tetragonal Ba2Zn3Al4Sn (P-4m2)
functional: r²SCAN
bulk modulus: 52 GPa

Hf5PdSb3 (P63/mcm)
functional: r²SCAN
field gradient Vzz (Pd): -0.07 ×10²¹ V/m²
field gradient's asymmetry (Pd): 0.00
quadrupole coupling size (Pd): 1.19 MHz
highest NQR line (Pd): 0.357 MHz
field gradient Vzz (Sb): -1.79 ×10²¹ V/m²
field gradient's asymmetry (Sb): 0.46

AgPd(SO4)2 (P-1)
functional: r2SCAN shifted to the HSE06 gap
refractive index at 589 nm (at 41° from b): 2.18
refractive index at 589 nm (at 9° from a): 2.32
refractive index at 589 nm (at 22° from c): 2.43

FrPaB2O6 (Pmn21)
functional: r2SCAN shifted to the HSE06 gap
refractive index at 589 nm (along a): 1.70
refractive index at 589 nm (along b): 1.72
refractive index at 589 nm (along c): 1.73

Hf5NbIn2 (I4/mmm)
functional: r²SCAN
quadrupole coupling size (In): 236 MHz
highest NQR line (In): 39.4 MHz

rhombohedral BaGaF6 (R-3m)
functional: r²SCAN
states at the Fermi level per eV per atom of its element (Ba 5d): 0.010
states at the Fermi level per eV per atom of its element (Ga 4s): 0.00
states at the Fermi level per eV per atom of its element (Ga 4p): 0.006
states at the Fermi level per eV per atom of its element (F 2p): 0.75

MgCdSe2 (P3m1)
functional: r2SCAN+rVV10
elastic constant (C11): 73.3 GPa
elastic constant (C12): 44.8 GPa
elastic constant (C13): 37.8 GPa
elastic constant (C33): 80.9 GPa
elastic constant (C44): 13.4 GPa
elastic constant (C14): 0.1 GPa

monoclinic Fe2CrCl8 (Cm)
functional: r2SCAN+U+rVV10
volume: 25.0 Å³ per atom

Eu3Cu2Zn2P4 (P-3m1)
functional: r²SCAN
elastic constant (C11): 166 GPa
elastic constant (C12): 39.1 GPa
elastic constant (C13): 41.9 GPa
elastic constant (C33): 116 GPa
elastic constant (C44): 45.8 GPa
elastic constant (C14): -4.7 GPa

monoclinic La2ZnPtO6 (C2/m)
functional: r²SCAN
r2SCAN gap without the coupling: 2.11 eV

cubic Ca6PdO8 (Fm-3m)
functional: r²SCAN
bulk modulus: 113 GPa

PdAu2Bi4 (R-3m)
functional: r2SCAN+rVV10
width of hyperbolic range: 0.00 eV
mean interband ε2 from 800 to 2500 nm: 45

tetragonal Ca2AgAu4Sn3 (P-4m2)
functional: r²SCAN
plasma frequency: 4.94 eV
rms Fermi velocity: 7.83 ×10⁵ m/s
resistivity times mean free path: 16.4 ×10⁻¹⁶ Ω m²
lowest plasma frequency: 4.44 eV
highest plasma frequency: 5.18 eV
resistivity times mean free path along best axis: 14.4 ×10⁻¹⁶ Ω m²

Ba2IrO4 (I4/mmm)
functional: r²SCAN
remark: metallic, and in good metals electrons carry most of the heat
bulk over shear modulus: 2.27
longitudinal sound speed: 4.92 km/s
transverse sound speed: 2.59 km/s
mean sound speed: 2.90 km/s
Debye temperature: 347 K
minimum lattice thermal conductivity: 0.91 W/(m K)

La3PuO6Cl3 (P21)
functional: r2SCAN+U
energy of formation: -3.21 eV per atom

CsHgScCl6 (P312)
functional: r2SCAN+rVV10
distance to the next valence band: 0.00 eV

rhombohedral V5Al2C3 (R-3m)
functional: r²SCAN
field gradient Vzz (Al): -3.44 ×10²¹ V/m²
field gradient's asymmetry (Al): 0.00
quadrupole coupling size (Al): 12.2 MHz
highest NQR line (Al): 3.66 MHz

tetragonal Pt9Sn2Ge (P4/mmm)
functional: r²SCAN
electrons per atom (filled shells, Pt 5d): 9.0
band centre from the Fermi level (filled shells, Pt 5d): -3.61 eV
electrons per atom (filled shells, Sn 5s): 1.4
band centre from the Fermi level (filled shells, Sn 5s): -8.45 eV
electrons per atom (filled shells, Sn 5p): 2.5
band centre from the Fermi level (filled shells, Sn 5p): -5.63 eV

orthorhombic LaPdAl4 (Pmma)
functional: r²SCAN
interband ε2 (3 eV): 18
interband ε2 (5 eV): 7.5

SrAl2(P2O7)2 (P-1)
functional: r²SCAN
distance to the next valence band: 0.04 eV

cubic Ni4SnSe8 (F-43m)
functional: HSE
calculated band gap: 0.00 eV

tetragonal Sc2CoInC (P4/mmm)
functional: r²SCAN
energy of formation: -0.47 eV per atom

tetragonal CuGaRhO4 (P4_122)
functional: r2SCAN+U
energy of formation: -1.35 eV per atom

monoclinic Na2ZnCoF6 (P2_1/c)
functional: r2SCAN+U
electron density of states mass: 42 m_e
effective density of conduction states at 300 K: 6.8e+21 per cm³
distance to the next conduction band of its spin: 0.00 eV
hole mass: 26 m_e
hole density of states mass: 12 m_e
effective density of valence states at 300 K: 1.1e+21 per cm³